Simulation summary

PBEsol ΔSCF on r2SCAN+rVV10 geometries run on NH2/H-terminated Si(100)-(2×1) (one of each per dimer, all NH2 on the same side of the dimer row), O atom (in CO2; bonded to C) of reacted CO2 (inserted into a surface Si-Si bond), adsorbate coverage of 0.85 per nm² (remark: other products may be lower; less sure, as electrons probably drifted into a level that the hole pulls down) finished: O 1s core-level binding energy (CLBE, from the surface's pre-adsorption vacuum level, aligned to one measured peak) = 535.28 eV
HSE06 ΔSCF on r2SCAN+rVV10 geometries run on monoclinic HfO2(-111) hydroxylated to 2.3 bridged and 2.3 terminal OH groups/nm², O atom (in C6H15O3Ti; bonded to C and Ti, and to Hf of the surface) of the adsorbed product of the step O-Ti(OiPr)3* + H2O → O-Ti(OH)(OiPr)2* + iPrOH (earlier: Ti(OiPr)4 binds at O-H and loses OiPr as iPrOH), adsorbate coverage of 0.76 per nm² (remark: its lab check passed, but had no case like this; the product may have lower forms) finished: O 1s core-level binding energy (CLBE, from the surface's pre-adsorption vacuum level, aligned to one measured peak) = 536.51 eV, ΔBE(O 1s) vs. the substrate peak = 1.32 eV
r2SCAN ΔSCF on r2SCAN+rVV10 geometries run on (0001) face of low quartz (α-SiO2), terminated by geminal silanols at 9.7 per nm², surface O atom (bonded to H, and to S of the adsorbate; accepting an H bond from O, donating an H bond to O; 0.7 Å above the adsorbate-free surface's top heavy atom) beside reacted atomic S (turned into HOS (with OH from the slab, on Si)), adsorbate coverage of 0.70 per nm² (remark: its lab check passed, but had no case like this; other products may be lower) finished: O 1s core-level binding energy (CLBE, from the surface's pre-adsorption vacuum level, aligned to one measured peak) = 538.61 eV, ΔBE(O 1s) vs. the substrate peak = 0.60 eV, initial-state contribution to the substrate-referenced oxygen 1s binding-energy shift = 0.71 eV, ΔBE_final(O 1s) vs. substrate peak = -0.11 eV
r2SCAN ΔSCF on r2SCAN+rVV10 geometries run on hydroxylated anatase TiO2(001) surface (4.7 terminal OH/nm²), surface O atom (bonded to Ti, and to Ti of the adsorbate; 0.4 Å above the adsorbate-free surface's top heavy atom) beside the adsorbed product of the step O-Ti(C5Me5)(OMe)2* + H2O → O-Ti(C5Me5)(OH)(OMe)* + MeOH (earlier: Ti(C5Me5)(OMe)3 binds at O-H and loses OMe as MeOH), adsorbate coverage of 0.78 per nm² (remark: its lab check passed, but had no case like this; the real surface's full reconstruction is left out; the product may have lower forms) finished: O 1s core-level binding energy (CLBE, from the surface's pre-adsorption vacuum level, aligned to one measured peak) = 535.43 eV, ΔBE(O 1s) vs. the substrate peak = -0.22 eV, initial-state contribution to the substrate-referenced oxygen 1s binding-energy shift = -0.37 eV, ΔBE_final(O 1s) vs. substrate peak = 0.15 eV
r2SCAN ΔSCF on r2SCAN+rVV10 geometries run on clean wz-ZnO(10-10) surface, surface O atom (bonded to 2 Zn, and to Si of the adsorbate; level with the adsorbate-free surface's top heavy atom) beside reacted SiH4 (split into SiH3 (on O) and H (on Zn)), adsorbate coverage of 0.75 per nm² (remark: its lab check passed, but had no case like this; other products may be lower) finished: O 1s core-level binding energy (CLBE, from the surface's pre-adsorption vacuum level, aligned to one measured peak) = 536.64 eV, ΔBE(O 1s) vs. the substrate peak = 1.17 eV, initial-state contribution to the substrate-referenced oxygen 1s binding-energy shift = 0.53 eV, ΔBE_final(O 1s) vs. substrate peak = 0.64 eV
HSE06 ΔSCF on r2SCAN+rVV10 geometries run on AlN(0001), with NH2 on three in four of the top Al atoms and NH3 on the rest, O atom (in CO2; bonded to C; accepting an H bond from N) of reacted CO2 (turned into CH2NO2 (with NH2 from the slab, on Al)), coverage 1.00 per nm² (remark: its lab check passed, but had no case like this; the slab has an unscreened polarization field; the slab's own field lowers the top's lines by roughly 0.55 eV against the substrate's; other products may be lower) finished: O 1s core-level binding energy (CLBE, from the surface's pre-adsorption vacuum level, aligned to one measured peak) = 535.42 eV
PBEsol ΔSCF on r2SCAN+rVV10 geometries run on bixbyite (Ia-3) In2O3 with a hydroxylated (111) face carrying bridging OH at an areal density of 3.4 nm⁻², surface O atom (bonded to In, and to Ti of the adsorbate; 0.6 Å above the adsorbate-free surface's top heavy atom) beside the adsorbed product of the step O-H* + Ti(OiPr)4 → O-Ti(OiPr)3* + iPrOH, adsorbate coverage of 0.56 per nm² (remark: its lab check passed, but had no case like this; the product may have lower forms) finished: O 1s core-level binding energy (CLBE, from the surface's pre-adsorption vacuum level, aligned to one measured peak) = 534.55 eV, ΔBE(O 1s) vs. the substrate peak = 0.50 eV
r2SCAN ΔSCF run on orthorhombic Hf0.5Zr0.5O2 slab between the (111) surfaces of two TiN electrodes, with a further 5.6 O atoms per square nanometre, O atom (bonded to 1 Mg at 2.09 Å, 2 Zr at 2.12 to 2.22 Å and 1 Hf at 2.12 Å; bonded to the added Mg; 3.8 Å into the orthorhombic Hf0.5Zr0.5O2 from the electrode's outer plane that the polarization points towards) at Mg on Hf's site (3.0 Å into the orthorhombic Hf0.5Zr0.5O2 from the electrode's outer plane that the polarization points towards) in a stack (remark: atoms' shifts narrowly missed their lab check; one small model of the interface; the oxide has a head-to-head domain wall; the oxide's binding energies are probably too high) finished: O 1s core-electron binding energy (CEBE) from the Fermi level, with one-line calibration to experiment = 531.70 eV